Simulation summary

At the HSE06-D3//r²SCAN+rVV10 level, SiH2(NHtBu)2 adsorbed on hydroxylated hexagonal La2O3(0001), with 10.0 OH per nm² (0.83 intact molecules per nm²) (remark: not checked against measurements; one of several forms of this termination; the surface is metastable, as it has a lower form; a bond of the surface opens) shows an adsorption energy (negative if bound) of -1.55 eV.
At the rev-vdW-DF2 level, Co(Me-amd)2 adsorbed on Si-terminated CoSi2(111) (Me-amd: N,N'-dimethylacetamidinate) shows a shortest adsorbate-to-substrate Co–Si bond distance of 2.19 angstrom, a shortest Co-Co bond length at the adsorbate/surface interface of 2.57 angstrom, a shortest adsorbate-to-substrate N–Si bond distance of 1.83 angstrom, a longest intra-adsorbate C-N bond length of 1.46 angstrom, a d_C–C of the adsorbed species of 1.50 angstrom and a longest intra-adsorbate Co-N bond length of 2.01 angstrom.